| crystal | symmetry | functional | energy of formation [eV/atom] |
|---|---|---|---|
| Ag2GeTe2Se | Cmc21, orthorhombic | HSE06+D3 | -0.1 |